formula  symmetry  system  functional  remark  result
CdHe2TiF6  Fm-3m  -  SevenNet-l3i5 (machine-learned potential)  -  energy of formation -2.4 eV/atom
Hf2Nb2N3  I4/mmm  -  optPBE-vdW  -  density of states within about 0.2 eV of the Fermi level 0.442 states/eV per atom
SrZn2TeO6  R-3  -  MACE-MPA-0+D3(BJ) (machine-learned potential)  -  elastic constant C44 32.97 GPa; Poisson's ratio (Hill average) 0.320; longitudinal speed of sound in a polycrystal 5.503 km/s; transverse speed of sound in a polycrystal 2.831 km/s; elastic Debye temperature 391.8 K
InAl2NP2  Imm2  at 8 GPa  HSE06  -  calculated smallest direct gap 2.058 eV
MgBeZn2Te4  P3m1  -  PBEsol  without LO-TO splitting  top optical phonon 458 cm-1
ordered Ta0.5Nb0.5PtS3Se  Cm  -4.5% isotropic strain within the (001) plane  rVV10  -  longest distance from Nb to its first shell of neighbours 3.069 Å; strain normal to the (001) plane 3.086 %
CuAlSnTe4  I-4  -  MACE-MPA-0 (machine-learned potential)  -  lowest optical phonon at the zone centre (negative if imaginary) 52.83 cm⁻¹
Sr3Y4O9  R3  -  Hartree-Fock  -  calculated band gap 13.0 eV